Simulation summary

lone Zr adatom on stepped Pt(111) at the B step (triangular microfacet) by GGA-PBEsol (remark: the adatom is metastable, as it's lower once it enters or rearranges the surface) -> nearest-neighbour distance to Pt at the foot of the step 2.57 angstrom, Bader atomic charge at the step foot 1.65 e, magnitude of the Hirshfeld spin moment at the step's foot 0.00 μB